Simulation summary

HSE06 on r²SCAN geometries gives an In atom (bonded to 5 O and 1 H; to 6 O without the defect; 1.97 Å from the defect) at an O vacancy holding one H (charge +1; as H on metal; the missing O was bonded to 2 In and 1 Ga; nearest metals In at 1.9 Å, In at 2.1 Å, Ga at 2.7 Å, Ga at 3.1 Å and Ga at 3.4 Å) in amorphous oxide with a metal composition of In:Ga:Zn = 3:2:1 (remark: such values missed their lab check, which had only other elements; a learned potential made the glass) a quadrupole coupling constant C_Q of ¹¹⁵In of 140 MHz.

PBE0-D3(BJ)//ωB97X-D3(BJ) gives the gas-phase dissociative electron attachment e⁻ + Pt(CO)3(py) → Pt(CO)2(py)⁻ (as loosely held pieces) + CO (py: pyridine) (remark: not checked against measurements) a thermochemical threshold at 0 K of -0.01 eV.

RPBE at r²SCAN's lattice predicts that the complex formed by a Sc dopant on a Mg site and a B dopant on a Mg site in cubic MgO (magnesium monoxide) (space group Fm-3m) (charge +2, Cs symmetry, local vibrational mode: the highest of 4) (remark: its lab check passed, but had no case like this) has a harmonic wavenumber ν̃ of 1129 cm⁻¹.

harmonic transition-state theory on optB88-vdW//rev-vdW-DF2 predicts that the reaction Al(CH3)2Cl* → Al(CH3)2* + Cl* on Al-terminated RuAl(100) precovered with 2.5 acac per nm² (1.61 nm² cell, acac: acetylacetonate) (remark: the same calculation in rev-vdW-DF2 missed its lab check on clean surfaces' barriers; the saddle has no imaginary mode on a rigid slab; any barrier to entering the layer is left out; may be too fast, as any rise to the separated fragments isn't counted) has a log10 of the unblocked reaction probability per gas-surface encounter at 300 °C (no blocking by the layer) of -0.2.

HISS predicts that C on Si's site with added F near the interface of nitrided SiO2 on the polar faces of 4H-SiC (nitrided SiO2/4H-SiC interface 1 (Si face, (0001)), 0.7 Å into the 4H-SiC) (remark: one site in one model; not checked against measurements) has a fluorine binding energy referenced to the isolated atom in the n-type limit (Fermi energy at the CBM of 4H-SiC, positive if favorable) of 6.37 eV.

BEEF-vdW on rev-vdW-DF2 geometries predicts that an ordered monolayer of the sulfonic acid C6H6O3S (R-SO3H → RSO3* + ½ H2, R = phenyl) on bare (111)-oriented aluminum surface (remark: this kind of calculation missed its lab check) has a most stable coverage by energy per molecule (among 3.63, 4.15 and 4.84) of 3.63 molecules/nm².

dielectric-dependent r²SCAN hybrid on r²SCAN geometries predicts that Si on C's site at the C core of the 90° Shockley partial in SiC (space group F-43m) (Burgers vector 1/6⟨112⟩, line along ⟨110⟩, glide plane (111), core structure: glide set, with the double-period reconstruction, one defect per 12.3 Å of line) (remark: the same calculation in r2SCAN missed its lab check in Si) has a defect–dislocation binding energy for q = 0, positive for attraction of 3.15 eV.

ωB97M-V/C-PCM//B3LYP-D4 predicts that the breaking by water, helped by NH3, of the Si-Si bond of an edge Si(OH)2-Si on a ten-atom silicon cage capped with H (a (100)-face cluster model of silicon), in aqueous solution (explicit solvation by 3 further H2O, 1 mol dm⁻³ etchant, by an associative mechanism) (remark: this method missed its lab check) has a ΔG‡ at 25 °C (maximum rise in G from the reactants or any prior minimum) of 53.6 kJ/mol and a log10 k (Eyring, per bond, k in s⁻¹, 25 °C, 1 M etchant) of 3.4.

r²SCAN with semicore states gives a Ga atom (bonded to 4 O at 1.84 to 1.88 Å) in amorphous oxide with a metal composition of In:Ga:Zn = 1:4:1 (quenched structure 6, no defects) (remark: such values missed their lab check; a learned potential made the glass) a nuclear quadrupole coupling constant C_Q of ⁷¹Ga of -10.3 MHz.

DFT (r2SCAN) predicts that a single Be impurity in carbon-doped silicon oxide (SiCOH) with 25% CH2 bridging (for q = +2, averaged over cells with only the lowest-energy site of each counted) (remark: the glass is a bond-switching model) has a net atomic charge of Be from Bader analysis of 1.77 e and a net spin moment of 0.0 Bohr magnetons.

DFT (r2SCAN) gives migration of the Rh interstitial in orthorhombic ZrSi2 (zirconium disilicide) (space group Cmcm) (cell edges c, a, b in order of increasing length) a q_Bader(Rh) at the transition state of -1.37 e, a transition-state rhodium magnetic moment of 0 Bohr magnetons, a relaxation volume at the saddle point of 16.4 Å³, a shortest Rh–Si separation in the transition-state geometry of 2.27 Å and a shortest Rh–Zr separation in the transition-state geometry of 2.80 Å.

r²SCAN on HSE06 geometries gives the complex formed by an O vacancy and a W dopant on a Hf site in ordered Hf0.5Zr0.5O2 (space group Pc) (polar orthorhombic phase, Hf and Zr in alternate (001) planes, charge -1, spin 1/2, on the O site with 1 Hf and 2 Zr at a mean 2.11 Å, about C1 symmetry, nucleus: Zr with 7 O at 2.03 to 2.32 Å, 3.44 Å from the atom with the most spin) (remark: hardly checked against measurements for such a metal; this charge is never the stable one; the ground state is unsure; the isotropic part lacks core polarization; in a test radical the isotropic part was over 25% off the all-electron value) a ⁹¹Zr anisotropic hyperfine coupling constant b (A∥ = a + 2b) of 0.38 MHz.